[DFT-r2SCAN] alpha-TeO2 (space group P41212), Rh-for-Te substitution: distance from the Rh atom to its nearest neighbour, O (charge -1) = 1.93 Å, displacement of the Rh atom from the lattice site (charge -1) = 0.05 Å, distance from the Rh atom to its nearest neighbour, O (charge -2) = 2.01 Å, displacement of the Rh atom from the lattice site (charge -2) = 0.40 Å, distance from the Rh atom to its nearest neighbour, O (charge -3) = 2.04 Å, displacement of the Rh atom from the lattice site (charge -3) = 0.72 Å
[DFT-r2SCAN] ferroelectric LiTaO3, Rh-for-Li substitution: distance from the Rh atom to its nearest neighbour, O (charge +2) = 2.04 Å, displacement of the Rh atom from the lattice site (charge +2) = 0.30 Å, distance from the Rh atom to its nearest neighbour, O (charge 0) = 2.24 Å, displacement of the Rh atom from the lattice site (charge 0) = 0.24 Å, distance from the Rh atom to its nearest neighbour, O (charge -2) = 2.04 Å, displacement of the Rh atom from the lattice site (charge -2) = 0.97 Å